rutile GeO2 (P42/mnm) doped with W on 4.17% of the Ge sites (1.5×10²¹ cm⁻³), periodic array of neutral dopants, undoped r2SCAN lattice, site symmetry mmm, no SOC; HSE06 on r2SCAN geometries (remark: this method missed its lab check; another form is close in energy, and other methods may prefer it; other states lie between the host-like edges); theoretical doping-induced change in the separation of the host-like conduction and valence band edges 0.197 eV
Zn2SnO4 (P4122) with Ce at 1.5×10²¹ cm⁻³ on 12.5% of Sn sites, non-SOC calculation, ordered array of neutral impurities, host at its undoped r2SCAN lattice constants; DFT (r2SCAN) (remark: the same calculation in HSE06 missed its lab check); theoretical doping-induced change in the separation of the host-like conduction and valence band edges 0.203 eV
P4̅m2 InAlP2 with Te at 3.4×10²⁰ cm⁻³ on 1.56% of P sites, ordered-alloy model without spin-orbit coupling, periodic arrangement of neutral dopant atoms, undoped bulk r2SCAN cell dimensions; TASK on r2SCAN geometries (remark: the same calculation in HSE06 missed its lab check; the band edge that is followed isn't the host's outermost in this method); theoretical doping-induced change in the separation of the host-like conduction and valence band edges -0.035 eV
Si3Ge:Sb (P-4m2, [Sb] = 1.9×10²⁰ cm⁻³, 0.521% of Si sites), chemically ordered alloy, supercell of neutral dopants, mm2 dopant site with 2 Si and 2 Ge nearest neighbors, lattice constants from undoped r2SCAN, SOC not included; TASK on r2SCAN geometries (remark: the same calculation in HSE06 missed its lab check; another form is close in energy, and other methods may prefer it); theoretical doping-induced change in the separation of the host-like conduction and valence band edges -0.022 eV
2H-WSe2:S (P63/mmc, [S] = 3.2×10²⁰ cm⁻³, 1% of Se sites), layered crystal in bulk form, neutral dopant superlattice, r2SCAN+rVV10 cell parameters of the undoped host, SOC excluded; LAK on r2SCAN+rVV10 geometries (remark: the same calculation in HSE06 missed its lab check); theoretical doping-induced change in the separation of the host-like conduction and valence band edges 0.000 eV
B-substituted InSb (F-43m, 3.12% B occupancy on the In site, 4.5×10²⁰ cm⁻³), non-SOC calculation, ordered array of charge-neutral dopants, undoped r2SCAN+rVV10 cell parameters; LAK on r2SCAN geometries (remark: the same calculation in HSE06 missed its lab check); theoretical doping-induced change in the separation of the host-like conduction and valence band edges -0.173 eV
P-substituted InSb (F-43m, 3.12% P occupancy on the Sb site, 4.5×10²⁰ cm⁻³), non-SOC calculation, ordered array of charge-neutral dopants, undoped r2SCAN+rVV10 cell parameters; HSE06 on r2SCAN geometries (remark: this method missed its lab check); theoretical doping-induced change in the separation of the host-like conduction and valence band edges -0.070 eV
Pmc2₁ MgZnO2 with an Ce-for-Zn substitution level of 3.12% (6.6×10²⁰ cm⁻³), ordered-alloy model without spin-orbit coupling, periodic arrangement of neutral dopant atoms, undoped bulk r2SCAN cell dimensions; DFT (r2SCAN) (remark: the same calculation in HSE06 missed its lab check; its carriers are neither clearly free nor bound); theoretical doping-induced change in the separation of the host-like conduction and valence band edges 0.021 eV
Mn-doped 4H-SiC (P6₃mc, 1.56% of Si sites substituted, 7.6×10²⁰ cm⁻³), dopants: neutral and periodic, site: quasi-cubic, neighbors: 4 C, lattice: undoped r2SCAN, site symmetry: 3m, SOC: off; HSE06 on r2SCAN geometries (remark: not checked against measurements; another form is close in energy, and other methods may prefer it); theoretical doping-induced change in the separation of the host-like conduction and valence band edges 0.073 eV
rhombohedral InGaZnO4 (R3m) with S substituting for 2.78% of the O (1.4×10²¹ dopants per cm³), Ga–Zn layer-segregated crystal, periodically repeated neutral dopant, mirror-only (m) site next to 1 Ga and 3 Zn, fixed undoped r2SCAN cell, no spin–orbit coupling; TASK on r2SCAN geometries (remark: the same calculation in HSE06 missed its lab check; another form is close in energy, and other methods may prefer it); theoretical doping-induced change in the separation of the host-like conduction and valence band edges -0.160 eV
2H-WSe2:Re (P63/mmc, [Re] = 3.2×10²⁰ cm⁻³, 2% of W sites), no SOC, bulk layered, periodic neutral dopants at the undoped r2SCAN+rVV10 lattice constants, mm2 site; TASK on r2SCAN+rVV10 geometries (remark: not checked against measurements; another form is close in energy, and other methods may prefer it; other states lie between the host-like edges); theoretical doping-induced change in the separation of the host-like conduction and valence band edges 0.003 eV
Zn2SnO4 (P4122) with W on 6.25% of the Zn sites (1.5×10²¹ cm⁻³), periodic array of neutral dopants, site beside 6 O, at the undoped r2SCAN lattice, site symmetry 2, no spin-orbit coupling; LAK on r2SCAN geometries (remark: the same calculation in HSE06 missed its lab check); theoretical doping-induced change in the separation of the host-like conduction and valence band edges 0.023 eV
Te-substituted AlP (F-43m, 3.12% Te occupancy on the P site, 7.6×10²⁰ cm⁻³), non-SOC calculation, ordered array of neutral impurities, host at its undoped r2SCAN lattice constants; DFT (r2SCAN) (remark: the same calculation in HSE06 missed its lab check); theoretical doping-induced change in the separation of the host-like conduction and valence band edges -0.018 eV
V-substituted SiGe (F-43m, 1.56% V occupancy on the Si site, 3.7×10²⁰ cm⁻³), ordered-alloy model without spin-orbit coupling, periodic arrangement of neutral dopant atoms, undoped bulk r2SCAN cell dimensions; DFT (r2SCAN) (remark: the same calculation in HSE06 missed its lab check); theoretical doping-induced change in the separation of the host-like conduction and valence band edges 0.053 eV
2H-MoSe2:S (P63/mmc, 6.25% Se-site substitution, [S] = 2.0×10²¹ cm⁻³), layered crystal in bulk form, neutral dopant superlattice, r2SCAN+rVV10 cell parameters of the undoped host, SOC excluded; r2SCAN on r2SCAN+rVV10 geometries (remark: the same calculation in HSE06 missed its lab check); theoretical doping-induced change in the separation of the host-like conduction and valence band edges -0.001 eV
Zn2SnO4 (P4122) with Si at 1.5×10²¹ cm⁻³ on 6.25% of Zn sites, ordered array of neutral impurities, 4 nearest-neighbor O, pure host's r2SCAN lattice, local symmetry 2, spin-orbit coupling neglected; HSE06 on r2SCAN geometries (remark: this method missed its lab check; another form is close in energy, and other methods may prefer it); theoretical doping-induced change in the separation of the host-like conduction and valence band edges -0.406 eV
cerium-doped c-SrTiO3 (Pm-3m) (Ce on 12.5% of Ti sites, 2.1×10²¹ Ce atoms per cm³), non-SOC calculation, ordered array of neutral impurities, host at its undoped r2SCAN lattice constants; TASK on r2SCAN geometries (remark: the same calculation in HSE06 missed its lab check; forms that distort the whole host were lower; other states lie between the host-like edges); theoretical doping-induced change in the separation of the host-like conduction and valence band edges 0.174 eV
P-substituted CdTe (F-43m, 6.25% P occupancy on the Te site, 9.0×10²⁰ cm⁻³), non-SOC calculation, ordered array of charge-neutral dopants, undoped r2SCAN+rVV10 cell parameters; DFT (r2SCAN) (remark: the same calculation in HSE06 missed its lab check); theoretical doping-induced change in the separation of the host-like conduction and valence band edges -0.049 eV
HfS2(P-3m1):Br_S 1.04%, 3.1×10²⁰ cm⁻³, layered crystal in bulk form, neutral dopant superlattice, r2SCAN+rVV10 cell parameters of the undoped host, SOC excluded; r2SCAN on r2SCAN+rVV10 geometries (remark: the same calculation in HSE06 missed its lab check); theoretical doping-induced change in the separation of the host-like conduction and valence band edges -0.002 eV
2H-WSe2 (P63/mmc) with Br on 1.56% of the Se sites (5.0×10²⁰ cm⁻³), bulk layered crystal, periodic array of neutral dopants, at the undoped r2SCAN+rVV10 lattice, no spin-orbit coupling; LAK on r2SCAN+rVV10 geometries (remark: the same calculation in HSE06 missed its lab check); theoretical doping-induced change in the separation of the host-like conduction and valence band edges -0.044 eV
InGaZnO4 (R3m) with [W_Ga] = 7.7×10²⁰ cm⁻³ (6.25% of all Ga sites), Ga and Zn each in their own layers, supercell of neutral dopants, lattice constants from undoped r2SCAN, 3m dopant site, SOC not included; LAK on r2SCAN geometries (remark: the same calculation in HSE06 missed its lab check; another form is close in energy, and other methods may prefer it); theoretical doping-induced change in the separation of the host-like conduction and valence band edges 0.043 eV
GaP (F-43m) with a substitutional selenium concentration of 1.5×10²¹ cm⁻³ (6.25% of the phosphorus sublattice), non-SOC calculation, ordered array of neutral impurities, host at its undoped r2SCAN lattice constants; LAK on r2SCAN geometries (remark: the same calculation in HSE06 missed its lab check); theoretical doping-induced change in the separation of the host-like conduction and valence band edges 0.001 eV
AlSb (F-43m) with Si on 3.12% of the Sb sites (5.4×10²⁰ cm⁻³), periodic array of neutral dopants, at the undoped r2SCAN+rVV10 lattice, no spin-orbit coupling; HSE06 on r2SCAN geometries (remark: this method missed its lab check); theoretical doping-induced change in the separation of the host-like conduction and valence band edges -0.044 eV
2H-WS2:Te (P63/mmc, 6.25% S-site substitution, [Te] = 2.3×10²¹ cm⁻³), layered crystal in bulk form, neutral dopant superlattice, r2SCAN+rVV10 cell parameters of the undoped host, SOC excluded; HSE06 on r2SCAN+rVV10 geometries (remark: this method missed its lab check; other states lie between the host-like edges); theoretical doping-induced change in the separation of the host-like conduction and valence band edges -0.132 eV
vanadium-doped R3m InGaZnO4 with a dopant concentration of 1.4×10²¹ cm⁻³ (11.1% of the gallium sites), periodically doped crystal, Ga and Zn segregated by layer, neutral dopants in a Cs configuration, cell held at the pristine r2SCAN size and shape, no spin-orbit interaction; TASK on r2SCAN geometries (remark: not checked against measurements; another form is close in energy, and other methods may prefer it; other states lie between the host-like edges); theoretical doping-induced change in the separation of the host-like conduction and valence band edges 0.082 eV
Be-substituted AlP (F-43m, 1.56% Be occupancy on the Al site, 3.8×10²⁰ cm⁻³), non-SOC calculation, ordered array of neutral impurities, host at its undoped r2SCAN lattice constants; DFT (r2SCAN) (remark: the same calculation in HSE06 missed its lab check); theoretical doping-induced change in the separation of the host-like conduction and valence band edges -0.023 eV
P63mc AlN containing 1.3×10²¹ cm⁻³ of Ga_Al substitutional defects (2.78% of Al sites), non-SOC calculation, ordered array of neutral impurities, host at its undoped r2SCAN lattice constants; LAK on r2SCAN geometries (remark: the same calculation in HSE06 missed its lab check); theoretical doping-induced change in the separation of the host-like conduction and valence band edges -0.084 eV
AlAs (F-43m) with a substitutional germanium concentration of 1.4×10²¹ cm⁻³ (6.25% of the arsenic sublattice), non-SOC calculation, ordered array of neutral impurities, host at its undoped r2SCAN lattice constants; TASK on r2SCAN geometries (remark: the same calculation in HSE06 missed its lab check); theoretical doping-induced change in the separation of the host-like conduction and valence band edges -0.244 eV
Zn-substituted AlP (F-43m, 1.56% Zn occupancy on the Al site, 3.8×10²⁰ cm⁻³), non-SOC calculation, ordered array of neutral impurities, host at its undoped r2SCAN lattice constants; TASK on r2SCAN geometries (remark: the same calculation in HSE06 missed its lab check); theoretical doping-induced change in the separation of the host-like conduction and valence band edges -0.068 eV
InSb (F-43m) with Si on 6.25% of the In sites (9.0×10²⁰ cm⁻³), periodic array of neutral dopants, at the undoped r2SCAN+rVV10 lattice, no spin-orbit coupling; DFT (r2SCAN) (remark: the same calculation in HSE06 missed its lab check; the doped cell's gap is inverted); theoretical doping-induced change in the separation of the host-like conduction and valence band edges -0.161 eV
P4̅m2 InAlP2 with Si at 3.4×10²⁰ cm⁻³ on 1.56% of P sites, ordered-alloy model without spin-orbit coupling, periodic arrangement of neutral dopant atoms, undoped bulk r2SCAN cell dimensions; DFT (r2SCAN) (remark: not checked against measurements; other states lie between the host-like edges); theoretical doping-induced change in the separation of the host-like conduction and valence band edges -0.027 eV
GaAs (F-43m) with a substitutional hafnium concentration of 1.4×10²¹ cm⁻³ (6.25% of the gallium sublattice), non-SOC calculation, ordered array of neutral impurities, host at its undoped r2SCAN lattice constants; LAK on r2SCAN geometries (remark: not checked against measurements); theoretical doping-induced change in the separation of the host-like conduction and valence band edges 0.319 eV